| compound | space group | theory | result |
|---|---|---|---|
| Pb(SH)2 | Pm | r2SCAN | distance between the nearest hydrogen and sulfur atoms 1.35 Å; distance between the nearest lead and sulfur atoms 2.64 Å |
| rubidium manganese bromide | P6_3/mmc | r2SCAN+U+rVV10 | distance between the nearest manganese and bromine atoms 2.68 Å; distance between the nearest rubidium and bromine atoms 3.71 Å |
| Ca2Ni3AlP4 | P-4m2 | r2SCAN | distance between the nearest nickel and phosphorus atoms 2.26 Å; distance between the nearest aluminum and phosphorus atoms 2.42 Å; distance between the nearest calcium and phosphorus atoms 2.99 Å |
| IrPt3Ge4 | Pm | r2SCAN | distance between the nearest iridium and germanium atoms 2.45 Å; distance between the nearest platinum and germanium atoms 2.45 Å |
| MoMnRhGe | F-43m | r2SCAN | distance between the nearest manganese and rhodium atoms 2.63 Å; distance between the nearest molybdenum and germanium atoms 2.63 Å; distance between the nearest molybdenum and manganese atoms 2.63 Å |
| RuAuSb6 | C2/m | r2SCAN+rVV10 | distance between the nearest ruthenium and antimony atoms 2.61 Å; distance between the nearest gold and antimony atoms 2.73 Å |
| Sn2ClF3 | P21/m | r2SCAN+rVV10 | distance between the nearest tin and fluorine atoms 2.11 Å; distance between the nearest tin and chlorine atoms 2.88 Å |
| SrSiF | R-3m | r2SCAN | distance between the nearest strontium and fluorine atoms 2.47 Å; shortest Si–Si bond length 2.49 Å |
| La2YSc | C2/m | r2SCAN | distance between the nearest lanthanum and scandium atoms 3.44 Å; distance between the nearest lanthanum and yttrium atoms 3.48 Å |
| PdBiAs2 | C2/m | r2SCAN | shortest As–As bond length 2.47 Å; distance between the nearest palladium and arsenic atoms 2.49 Å; distance between the nearest palladium and bismuth atoms 2.88 Å |
| Ba2PtO4 | I4_1/acd | r2SCAN | distance between the nearest platinum and oxygen atoms 2.04 Å; distance between the nearest barium and oxygen atoms 2.60 Å |
| CrPaSiO6 | P-31c | r2SCAN+U | distance between the nearest silicon and oxygen atoms 1.81 Å; distance between the nearest chromium and oxygen atoms 2.05 Å; distance between the nearest protactinium and oxygen atoms 2.17 Å |
| Tl3Tb2SbSe6 | C2/m | r2SCAN+rVV10 | distance between the nearest antimony and selenium atoms 2.87 Å; distance between the nearest terbium and selenium atoms 2.87 Å; distance between the nearest thallium and selenium atoms 3.27 Å |
| C7H4N4O3Zn | P2_1/c | r2SCAN+rVV10 | distance between the nearest carbon and hydrogen atoms 1.08 Å; distance between the nearest carbon and oxygen atoms 1.23 Å; distance between the nearest carbon and nitrogen atoms 1.30 Å; distance between the nearest zinc and nitrogen atoms 1.95 Å |
| CrRh4Zn3 | Pmmm | r2SCAN | distance between the nearest chromium and rhodium atoms 2.57 Å; distance between the nearest rhodium and zinc atoms 2.59 Å |
| FeNi14Ge | Amm2 | r2SCAN | distance between the nearest iron and nickel atoms 2.46 Å; shortest Ni–Ni bond length 2.46 Å; distance between the nearest nickel and germanium atoms 2.47 Å |
| LuPd5As | P4/mmm | r2SCAN | distance between the nearest palladium and arsenic atoms 2.51 Å; distance between the nearest lutetium and palladium atoms 2.86 Å |
| HgInTeI | P3m1 | r2SCAN+rVV10 | distance between the nearest mercury and indium atoms 2.66 Å; distance between the nearest indium and tellurium atoms 2.84 Å; distance between the nearest mercury and iodine atoms 3.02 Å |
| C12H13N3 | P-1 | r2SCAN+rVV10 | distance between the nearest carbon and hydrogen atoms 1.08 Å; distance between the nearest carbon and nitrogen atoms 1.16 Å; shortest C–C bond length 1.37 Å |
| AlSCl | Pca2_1 | r2SCAN+rVV10 | distance between the nearest aluminum and chlorine atoms 2.08 Å; distance between the nearest aluminum and sulfur atoms 2.28 Å |
| Ba2BiSb2 | P4/mbm | r2SCAN+rVV10 | shortest Sb–Sb bond length 2.96 Å; distance between the nearest bismuth and antimony atoms 3.36 Å; distance between the nearest barium and antimony atoms 3.48 Å |
| Sr5W2N7 | P-1 | r2SCAN | distance between the nearest tungsten and nitrogen atoms 1.83 Å; distance between the nearest strontium and nitrogen atoms 2.55 Å |
| Hf4ZnGa11 | P4mm | r2SCAN | shortest Ga–Ga bond length 2.78 Å; distance between the nearest hafnium and gallium atoms 2.78 Å; distance between the nearest hafnium and zinc atoms 2.78 Å |
| SrLa2Bi9 | P4/mmm | r2SCAN+rVV10 | distance between the nearest lanthanum and bismuth atoms 3.50 Å; shortest Bi–Bi bond length 3.51 Å; distance between the nearest strontium and bismuth atoms 3.51 Å |
| Y2Rh5AgGe2 | P4/mbm | r2SCAN | distance between the nearest rhodium and germanium atoms 2.45 Å; distance between the nearest yttrium and germanium atoms 2.77 Å; distance between the nearest rhodium and silver atoms 2.80 Å |
| LaAuAl4Ge2 | R-3m | r2SCAN | distance between the nearest gold and aluminum atoms 2.57 Å; distance between the nearest aluminum and germanium atoms 2.59 Å; distance between the nearest lanthanum and germanium atoms 3.11 Å |
| CrTi(PO4)3 | P1 | r2SCAN+U | distance between the nearest phosphorus and oxygen atoms 1.51 Å; distance between the nearest chromium and oxygen atoms 1.78 Å; distance between the nearest titanium and oxygen atoms 1.90 Å |
| Cs2ZnV3F12 | R-3m | r2SCAN+U | distance between the nearest vanadium and fluorine atoms 1.96 Å; distance between the nearest zinc and fluorine atoms 2.02 Å; distance between the nearest cesium and fluorine atoms 3.17 Å |
| Ru2ZnSi2 | P4/mbm | r2SCAN | distance between the nearest ruthenium and silicon atoms 2.46 Å; distance between the nearest ruthenium and zinc atoms 2.61 Å |
| PdPtAl2 | P21 | r2SCAN | distance between the nearest palladium and aluminum atoms 2.57 Å; distance between the nearest platinum and aluminum atoms 2.57 Å |
| Mg2TaMoO6 | R3 | r2SCAN+U | distance between the nearest tantalum and oxygen atoms 1.96 Å; distance between the nearest magnesium and oxygen atoms 2.00 Å; distance between the nearest molybdenum and oxygen atoms 2.11 Å |
| Cs3MnH6 | Fm-3m | r2SCAN | distance between the nearest manganese and hydrogen atoms 1.76 Å; distance between the nearest cesium and hydrogen atoms 2.89 Å |